At the HSE06 level, Li_i in monoclinic HfO2 (charge 0, spin 1/2, about C1 symmetry, nucleus: Hf with 7 O at 2.05 to 2.26 Å and 1 Li at 2.43 Å, with the most spin) (remark: hardly checked against measurements for such a metal; this charge is never the stable one; the orbital term is left out, and may be large; the isotropic part lacks core polarization) shows an isotropic ¹⁷⁷Hf hyperfine coupling a of -12.1 MHz and an axial ¹⁷⁷Hf hyperfine coupling b (A∥ = a + 2b) of 7.97 MHz.
At the rev-vdW-DF2//r2SCAN+rVV10 level, Mo(CO)6 adsorbed on a full inhibitor layer of butyl(dimethylamino)dimethylsilane (bound by SiMe2(nBu)(NMe2) → SiC8H20N* + ½ H2; 2.0 per nm²) on clean (110) facet of W (A = 1.48 nm² per cell) (remark: not checked against measurements; it binds more strongly between the inhibitors) shows a molecular adsorption energy (negative if bound) of -0.48 eV.
According to r2SCAN, substitutional N at the O site in amorphous InGaZnO4 (charge +1, as N bonded to an O, with O bonded to Zn at 1.98 Å, In at 2.17 Å, and N bonded to Ga at 1.93 Å, Zn at 2.03 Å, In at 2.25 Å) (remark: a learned potential made the glass) has a O-N bond length of 1.532 Å, a highest harmonic wavenumber of the defect's atoms, with the host held of 745 cm-1, a Bader charge of that O of -0.90 e and a Bader charge of that N of -0.87 e.
At the r2SCAN on HSE06 geometries level, P_Si-P_Si in α-quartz SiO2 (No. 154) (charge +1, spin 1/2, about C1 symmetry, nucleus: O with 1 P at 1.56 Å and 1 Si at 1.65 Å, 1.56 Å from the atom with the most spin) (remark: this charge is never the stable one) shows a quadrupole coupling eQVzz/h of ¹⁷O of -7.54 MHz and a net spin on the atom (in its Voronoi cell) of 0.040 electrons.
According to ωB97M-V//PBE0-D3(BJ), the gas-phase reaction SiH(NMe2)3 → Si(NMe2)2 + HNMe2 (remark: not checked against measurements) has an activation enthalpy at 298 K (one step) of 298.9 kJ/mol, a Gibbs energy of activation at 298 K and 1 bar (one step) of 297 kJ/mol, a Gibbs energy of activation at 500 K and 1 bar (one step) of 296 kJ/mol and a Gibbs energy of activation at 700 K and 1 bar (one step) of 294 kJ/mol.
According to PBE0-D3(BJ)//ωB97X-D3(BJ), the gas-phase dissociative ionization e⁻ + InMe3(PH3) → InMe2(PH3) + CH3⁺ + 2 e⁻ (remark: not checked against measurements) has a thermochemical threshold energy at 0 K of 12.65 eV.
At the r2SCAN level, Co_Zr in ZrN (No. 225) (chemical potentials bounded by the elemental phases or spontaneous vacancy formation, competing compounds not considered) (remark: not checked against measurements) shows a solution energy (Zr-rich, Co from bulk Co) of 3.09 eV and a solution energy (N-rich, Co from bulk Co) of 0.87 eV.
According to one-shot HSE06 on r2SCAN+rVV10 orbitals and geometries, a freestanding (010)-oriented monoclinic ZrO2 (P21/c) thin film with a thickness of 6 cation layers (2 HF(ads) per side per cell, cell area 27 Å²) (remark: not checked against measurements; sensitive to the arrangement of H) has a change in ionisation energy from the bare film (from the bulk band edge, mean of both faces) of -0.47 eV.
According to r2SCAN+rVV10//rev-vdW-DF2, the reaction CHCHCHC(CH)CHC* + O* → CCHCHC(CH)CHC* + OH* on the Ru(0001) surface (remark: not checked against measurements) has a reaction energy (each species adsorbed separately) of 0.43 eV.
At the HSE06 on r2SCAN geometries level, an In atom (bonded to 6 O; 2.51 Å from the defect) at interstitial H (charge +1; as a hydroxyl; nearest metals Zn at 2.4 Å, Zn at 2.5 Å, In at 2.5 Å, Zn at 2.5 Å and Ga at 2.6 Å) in non-crystalline In–Ga–Zn oxide with [In]:[Ga]:[Zn] = 5:1:6 (remark: such values missed their lab check, which had only other elements; a learned potential made the glass) shows a quadrupole coupling C_Q of ¹¹⁵In of -243 MHz.
At the r2SCAN level, an O atom (bonded to 3 Ga; 3.84 Å from the defect) at an O vacancy (charge 0; the missing O was bonded to 3 Ga; nearest metals Ga at 1.5 Å, Ga at 1.6 Å, Ga at 2.5 Å, Ga at 3.3 Å and Ga at 3.3 Å) in a-Ga2O3 (remark: not checked against measurements; a learned potential made the glass; with the core hole its sign may differ) shows an initial-state O 1s binding-energy shift (relative to its element's mean in the defect-free film) of -0.10 eV and an initial-state O 1s binding-energy shift (relative to the same atom without the defect) of -0.13 eV.
According to r2SCAN+rVV10, AlN(10-10), with one OH on each top Al and one H on each top N, after adsorbing 8.6 HCl per nm² (surface area of 0.93 nm² per cell) (remark: a rebuilt layer, which a real surface needn't reach; from a provisional projection; the starting surface has a lower form) has a mean H-O ICOHP (added H bonded to 1 O) of -8.10 eV and a mean H-O bond order ICOBI (added H bonded to 1 O) of 0.65.
According to r2SCAN on r2SCAN+rVV10 geometries, the adsorbed product of the step Si2H6 → SiH3* + SiH3* on uncovered (110) face of molybdenum (adsorption density 0.89 nm⁻²) (remark: the product may have lower forms) has a work function with the adsorbate of 4.38 eV.
At the r2SCAN+rVV10 level, Sn adatom on a free-standing 1H-WSe2 monolayer containing a single top-layer Se vacancy (initial adsorption site, atom arriving from below) shows a Bader charge of Sn of 0.19 e, a Hirshfeld moment of Sn of 1.44 μB, a net spin moment of 2 μB and a shortest Sn-Se distance of 2.69 Å.
At the RPBE ΔSCF on r2SCAN+rVV10 geometries level, an I atom (bonded to Si, and to 2 Ru and Al of the surface; one of 2 alike) of intact adsorbed SiI4 on clean (110) surface of RuAl (adsorption density 1.00 nm⁻²) (remark: its lab check passed, but had no case like this; at best metastable, as a reacted form is lower) shows a core-level I 3d5/2 binding energy (from the Fermi level, calibrated to one measured line) of 619.90 eV.
At the transition-state theory on optB88-vdW//r2SCAN+rVV10 level, the reaction N-[C2H6ClSi]* + Ru(EtCp)2 → N-Ru(EtCp)* + [C2H6ClSi]EtCp (Ru(EtCp)2 = bis(ethylcyclopentadienyl)ruthenium) at a full inhibitor layer of dichlorodimethylsilane (bound by SiMe2Cl2 + H* → SiC2H6Cl* + HCl; 2.6 per nm²), less one molecule per cell, on amorphous Si3N4, surface groups: 4.3 NH2/nm² + 4.3 NH/nm² (in-plane cell area 1.16 nm², pressure of the gas 10 Pa) (remark: not checked against measurements; from a constrained structure, not a true saddle; its edge-sharing tetrahedra may be unusually reactive; one patch of a glass that a learned potential made; the slab has a lower form; with estimated vibrations) shows a log10 of the rate constant of the reaction from the adsorbed state in s⁻¹ (250 °C) of -43.5.
According to r2SCAN+rVV10, In3 on S-deficient monolayer MoS2 (freestanding, one S vacancy per 16 top S sites) (lowest in energy among the flat-lying isomers) (remark: the flat form isn't level) has a shortest In-In distance within the cluster of 3.05 Å, a shortest distance to a surface S atom of 2.84 Å, a net Bader charge on the cluster of 1.18 e, a net Hirshfeld spin moment on the cluster of 0.1 μB and an adhesion energy against the free cluster frozen in this shape (positive if bound) of 4.15 eV.
At the B3LYP-D4/C-PCM level, the first intermediate in the aqueous oxidation of the Ge-Sn bond of GeF3-SnH3 (a cluster model of GeSn) by H2O2 (3 further explicit waters, etchant at 1 mol/L, multistep oxidation; at this point: with the bond whole) shows a Ge-Sn distance (bond to the leaving group) of 2.933 Å.
At the transition-state theory on rev-vdW-DF2//r2SCAN+rVV10 (no better than guessing on published processes) level, the initial uptake of tetraisopropoxohafnium after the inhibitor aniline (100 Pa; a layer with a one-molecule gap in each cell wherever it stays) on clean Cu(111) vs. amorphous SiO2 with 4.1 OH/nm² (partial pressure of the precursor: 10 Pa) (remark: this method missed its lab check on sticking probabilities; first steps on ideal surfaces, not a film's selectivity; one patch of a glass that a learned potential made; the limits are for a further step that takes 1 s or no time; the slab has a lower form; this approach missed its lab check on selectivity; uptake on Cu(111) is rough) shows a lower limit of log10 of the uptake rate on Cu(111) over that on SiO2 (150 °C) of -2.8, a lower limit of log10 of the uptake rate on Cu(111) over that on SiO2 (250 °C) of -3.8, a lower limit of log10 of the uptake rate on Cu(111) over that on SiO2 (350 °C) of -4.3, a upper limit of log10 of the uptake rate on Cu(111) over that on SiO2 (150 °C) of 0.0, a upper limit of log10 of the uptake rate on Cu(111) over that on SiO2 (250 °C) of -0.7 and a upper limit of log10 of the uptake rate on Cu(111) over that on SiO2 (350 °C) of -1.6.
According to LAK on r2SCAN geometries, an In atom (neighbours O at 2.06, 2.11, 2.20, 2.23 and 2.43 Å; nearest metal Ga at 3.08 Å; 2.0 Å from the defect) at an O vacancy (charge +1; the missing O was bonded to 2 In and 1 Ga; nearest metals In at 1.9 Å, In at 2.0 Å, Ga at 2.3 Å, Ga at 3.6 Å and Ga at 3.6 Å) in In-Ga-O in the amorphous phase (In:Ga at. ratio 1:1) (remark: a learned potential made the glass; this form is never the stable one in HSE06) has a net s spin on the atom (in its PAW sphere) of 0.032 electrons, a net p spin on the atom (in its PAW sphere) of 0.033 electrons and a net d spin on the atom (in its PAW sphere) of 0.008 electrons.
At the r2SCAN+rVV10 level, one V atom on suspended single-layer 1H-MoS2 with a vacancy cluster of one Mo plus its six nearest-neighbour S atoms (as adsorbed, periodic sheet model with 74 atoms) shows a highest filled level relative to the vacuum (on the atom's side) of -5.88 eV and a lowest empty level relative to the vacuum (on the atom's side) of -5.58 eV.
At the HSE06 (relaxed in HSE06) level, nitrogen substituting for oxygen in amorphous indium gallium zinc oxide (In:Ga:Zn = 1:1:4) (on a threefold-coordinated O site with Zn (1.90, 1.91 Å) and In (2.07 Å) neighbors in the pristine host) (remark: a learned potential made the glass; not checked against measurements, and a related check on crystals missed; one site in one model; may include the glass's own relaxation; includes a lasting rearrangement of the glass) shows an effective correlation energy U of 0.49 eV.
At the harmonic transition-state theory on optB88-vdW//rev-vdW-DF2 level, the reaction Ni(CH2CHCH2)2* + H* → Ni(CH2CHCH2)* + CH3CHCH2* on the Ni(111) surface (remark: the same calculation in rev-vdW-DF2 missed its lab check on barriers; the saddle is only one stage's, and another may be higher; DFT didn't follow the whole path) shows a log10 of the forward rate constant in s⁻¹ (200 °C, per site at unit coverages) of 1.6, a log10 of the forward rate constant in s⁻¹ (300 °C, per site at unit coverages) of 3.7, a log10 of the forward rate constant in s⁻¹ (400 °C, per site at unit coverages) of 5.2 and a log10 of the backward rate constant in s⁻¹ (300 °C, per site at unit coverages) of 2.6.
According to rev-vdW-DF2, the elementary step Mo(NH)(CO)* → Mo(NH)* + CO* on the Mo/N termination of β-Mo2N(001) (remark: this method puts whole depositions too far uphill; the program warned about an electronic state) has a reaction energy (each species adsorbed separately) of 0.41 eV.
At the r2SCAN+rVV10 level, the band of the rock of CH3 bonded to Si (mixed with the antisymmetric Si-C stretch of CH3 bonded to Si; the 2nd highest in wavenumber of 3 such; 2 modes per cell) at the reacting site after the step O-H* + SiMe3(NMe2) → O-SiMe3* + HNMe2 on Si(100)-(2×1), with one OH and one H on each dimer, and every OH on the same side of the row (1.2 nm² cell) (remark: not checked against measurements; this method's intensities are noisy on Si and Ge, and weak ones by twofold or more; the product may have lower forms) shows an infrared intensity (per cell, field normal to the surface) of 1.9 km/mol.
At the r2SCAN+rVV10 with HSE06 band edges level, F_Se in GeAsSe (No. 52) (dopant-favourable growth limit, (Δμ_F, Δμ_Se) = (-3.33, -0.5) eV with respect to the elements) (remark: not checked against measurements) shows a formation energy with Fermi level at valence band top (charge +1) of 0.29 eV, a formation energy with Fermi level at valence band top (charge 0) of 1.46 eV, a formation energy with Fermi level at valence band top (charge -1) of 2.67 eV and a formation energy with Fermi level in mid gap of 1.42 eV.
At the PBEsol ΔSCF on r2SCAN+rVV10 geometries level, a Cl atom (in Cl2HSi; bonded to Si, and to Al of the surface; one of 2 alike) of reacted SiHCl3 (split into Cl2HSi (on Al and O) and Cl (on Al)) on bare α-Al2O3(0001) (coverage 0.73 per nm²) (remark: its lab check passed, but had no case like this; other products may be lower) shows a core-level Cl 2p3/2 binding energy (from the vacuum level of the adsorbate-free surface, calibrated to one measured line) of 205.86 eV.
According to r2SCAN, an interstitial Ir atom in fluorinated silicate glass (SiOF) containing 7% F (in the 0 charge state, mean over the most stable site of each cell) (remark: this method missed its lab check; the glass is a bond-switching model) has a distance from Ir to its nearest atom of 1.90 Å.
According to rev-vdW-DF2, the cyclo-CH2CH2CHCHCH adsorption structure on Ir(211) has a net Bader charge on the adsorbate of -0.04 e, a work function change on adsorption (one adsorbate per 1.09 nm²) of -0.85 eV and a highest harmonic wavenumber of the adsorbate of 3098 cm-1.
At the HSE06 ΔSCF on r2SCAN geometries level, an O atom (neighbours In at 2.08 Å (which has 5 O), In at 2.13 Å (5 O), In at 2.38 Å (6 O), In at 2.64 Å (6 O); 3.89 Å from the defect) at an O vacancy (charge 0; the missing O was bonded to 4 In; nearest metals In at 1.8 Å, In at 2.2 Å, In at 2.9 Å, In at 3.0 Å and In at 3.1 Å) in a-In2O3 (remark: not checked against measurements; a learned potential made the glass; it may ionize in a larger cell; includes a lasting rearrangement of the glass) shows a core-level O 1s binding-energy shift (relative to its element's mean in the defect-free film) of -0.25 eV.
According to r2SCAN, an O atom (bonded to 3 In and 1 Zn; 3.28 Å from the defect) at an O vacancy (charge +2; the missing O was bonded to 2 In and 1 Zn; nearest metals In at 2.5 Å, In at 2.5 Å, Zn at 2.6 Å, Ga at 2.7 Å and Ga at 3.4 Å) in non-crystalline In–Ga–Zn oxide with [In]:[Ga]:[Zn] = 2:1:1 (remark: not checked against measurements; a learned potential made the glass; without the cell's charged background, about 0.2 eV higher per unit of positive charge; with the core hole its sign may differ) has an initial-state O 1s binding-energy shift (relative to its element's mean in the defect-free film) of -0.25 eV and an initial-state O 1s binding-energy shift (relative to the same atom without the defect) of -0.28 eV.
According to r2SCAN, MgAg2In (No. 225) (remark: not checked against measurements; the lattice has imaginary phonons at 295 K in one or more functionals) has a Fermi surface area summed over both spins of 25.2 Å⁻², a mean Fermi velocity of 14.7 ×10⁵ m/s and a density of states at the Fermi level of 0.201 states/(eV atom).